DFT results

r²SCAN + SOC gives monoclinic FePt8Ga2 in C2/m a Fe orbital magnetic moment (spin quantization axis along b) of 0.055 Bohr magnetons and an orbital contribution to the Fe magnetic moment with spins oriented along [0.46 0 1] of 0.060 Bohr magnetons. r2SCAN gives monoclinic La6NiAu2N in P21/c a magnitude of the Au quadrupole coupling constant of 205 MHz and a highest NQR transition frequency for Au of 112 MHz. r²SCAN+rVV10 predicts that a tetragonal NbAs(001)/cubic LuMg(100) junction (remark: the work of separation and contact potential missed their lab checks) has a W_sep of 2.46 J/m^2 and a contact potential of 1.25 eV. r2SCAN gives Na2Hg(HF2)F4 in Pnnm a magnitude of the Hg quadrupole coupling constant of 229 MHz and a highest NQR transition frequency for Hg of 116 MHz. r²SCAN + SOC gives tetragonal HfFePt2 in P4/mmm a hafnium orbital moment m_orb for S ∥ c of -0.028 Bohr magnetons, a platinum orbital moment m_orb for S ∥ c of 0.017 Bohr magnetons, a hafnium orbital moment m_orb for S ∥ a of -0.030 Bohr magnetons and an iron orbital moment m_orb for S ∥ a of 0.047 Bohr magnetons. r²SCAN + SOC predicts that tetragonal Co4Ni15Pd in P4/mmm has a palladium orbital moment m_orb for S ∥ c of 0.025 Bohr magnetons and a palladium orbital moment m_orb for S ∥ a of 0.023 Bohr magnetons. r²SCAN with HSE06 band edges gives a Va_Zn center in trirutile ZnTa2O6 a number of unpaired electrons in the +2 charge state of 2. r²SCAN with HSE06 band edges gives a C_O center in monoclinic BaSi(PO4)2 in C2/m (site 8j at 0.02 0.25 0.33) (remark: further charges may be stable) a (4+/2+) charge transition level above the VBM of 1.04 eV and a (4+/2+) charge transition level below the CBM of 6.35 eV. r2SCAN gives orthorhombic SrAuInGa2 in Imm2 a magnitude of the Au quadrupole coupling constant of 155 MHz and a highest NQR transition frequency for Au of 77.5 MHz. r2SCAN gives Ag2GaBSe4 in I-4 an rms displacement of Se along c at 298 K of 0.126 Å and a root mean square atomic displacement (Se, ⊥ c, 298 K) of 0.107 Å. r²SCAN+rVV10 with HSE06 band edges predicts that cubic Mo3Si(100) on a eulytite-type Bi4Ge3O12(100) substrate (remark: this method failed a lab check: a barrier's change between two metals on one substrate) has an electron injection barrier of 1.67 eV. r2SCAN predicts that orthorhombic AuScSnS3 in Pnma has a main component V_zz of the EFG tensor at Au of -46.6 ×10²¹ V/m², an EFG asymmetry (Au) of 0.00, a magnitude of the Au quadrupole coupling constant of 616 MHz and a highest NQR transition frequency for Au of 308 MHz. r²SCAN+rVV10 gives monoclinic RbHgBrF2 in P21/m a magnitude of the Hg quadrupole coupling constant of 250 MHz and a highest NQR transition frequency for Hg of 141 MHz. r²SCAN + SOC predicts that tetragonal Sc2VNi9 in P4/mmm has a magnetocrystalline anisotropy K of 0.028 MJ/m³ and a MAE of 0.013 meV per magnetic atom. r2SCAN gives tetragonal BaMgAu2Al in I-4m2 a main component V_zz of the EFG tensor at Au of 18.0 ×10²¹ V/m², an EFG asymmetry (Au) of 0.31, a magnitude of the Au quadrupole coupling constant of 238 MHz and a highest NQR transition frequency for Au of 121 MHz. r2SCAN gives tetragonal In12GaSn3 in P4/mmm an energy above the convex hull of 74 meV atom⁻¹. r²SCAN+rVV10 gives a cubic SrF2(111)/hexagonal Ru(0001) junction (remark: an idealized interface; this method failed its lab check) an ion-relaxed inverse interfacial capacitance C_i⁻¹ of -2.6 m²/F and a ΔEOT (relaxed ions) of -0.9 Å. r2SCAN predicts that the 193Ir Mössbauer spectrum of V5Ru6Ir in Immm has a ΔE_Q(Ir) of -0.35 mm/s, a main component V_zz of the EFG tensor at Ir of -2.27 ×10²¹ V/m² and an EFG asymmetry (Ir) of 0.13. r2SCAN gives Zr2TiAu in Ama2 a magnitude of the Au quadrupole coupling constant of 13.6 MHz and a highest NQR transition frequency for Au of 7.75 MHz. r2SCAN predicts that orthorhombic Ta3Nb4Au in Pmmm has a main component V_zz of the EFG tensor at Au of 15.9 ×10²¹ V/m², an EFG asymmetry (Au) of 0.49, a magnitude of the Au quadrupole coupling constant of 211 MHz and a highest NQR transition frequency for Au of 110 MHz. r2SCAN predicts that rhombohedral LiTaTeO6 in R3 has a Li RMS displacement per axis at 298 K of 0.119 Å, a Ta RMS displacement per axis at 298 K of 0.052 Å, a Te RMS displacement per axis at 298 K of 0.049 Å and an O RMS displacement per axis at 298 K of 0.075 Å. HSE06 gives a Pd_Si center in amorphous Si2N2O (mean over sites) (remark: this method missed its lab check in oxides; a learned potential made the glass; only 3 of 6 sites gave a value) a vertical charge transition level above the VBM, charge 0 to +1 of -0.16 eV. r2SCAN gives the Mössbauer signal from 197Au nuclei in monoclinic Y3Au2Si4 in C2/m a ΔE_Q(Au) of 2.37 mm/s, a main component V_zz of the EFG tensor at Au of 22.2 ×10²¹ V/m² and an EFG asymmetry (Au) of 0.19. HSE06 + SOC predicts that holes in LaHBr2 in P63/mmc has a max. power factor/τ (T = 300 K) of 8.1 ×10¹⁰ W/(m K² s), a max. power factor/τ (T = 600 K) of 21 ×10¹⁰ W/(m K² s) and a max. power factor/τ (T = 900 K) of 28 ×10¹⁰ W/(m K² s). HSE06 + SOC predicts that orthorhombic Sr2Bi3 in Pnna has a S_undoped(300 K) of -7 μV/K. r2SCAN predicts that the Mössbauer signal from 193Ir nuclei in tetragonal Hf2Ta2Ir in I4/mmm has a ΔE_Q(Ir) of -3.46 mm/s, a main component V_zz of the EFG tensor at Ir of -22.5 ×10²¹ V/m² and an EFG asymmetry (Ir) of 0.00. r²SCAN + SOC gives rhombohedral Y2Fe4Co13 in R3m a magnetocrystalline anisotropy K of 0.36 MJ/m³, a MAE of 0.032 meV per magnetic atom, a magnetic anisotropy field H_K of 0.59 T, a hardness parameter κ of 0.44 and an upper bound on (BH)_max of 441 kJ/m³. r²SCAN+rVV10 gives tetragonal LaScAs in P4/nmm a C66 of 46.9 GPa. r2SCAN gives high-temperature BaGeO3 a linear thermal expansion coefficient α_a at 300 K of 14.5 ×10⁻⁶ K⁻¹, an α_b (300 K) of 14.6 ×10⁻⁶ K⁻¹ and a linear thermal expansion coefficient along the c axis at 300 K of 11.1 ×10⁻⁶ K⁻¹. r2SCAN gives orthorhombic Eu3IrO7 in Cmcm a main component V_zz of the EFG tensor at Ir of -19.7 ×10²¹ V/m², an EFG asymmetry (Ir) of 0.16, a magnitude of the Ir quadrupole coupling constant of 389 MHz and a highest NQR transition frequency for Ir of 195 MHz. r²SCAN+rVV10 with HSE06 band edges gives the β-PbF2(111)/orthorhombic BaBr2(001) interface (remark: this method missed its lab check) a conduction-band offset (PbF2 minus BaBr2) of -0.67 eV. r²SCAN with HSE06 band edges gives a C_O center in orthorhombic BaTiO3 in C2221 (site 8c at 0.0 0.16 0.92) a (4+/2+) charge transition level below the CBM of 1.15 eV.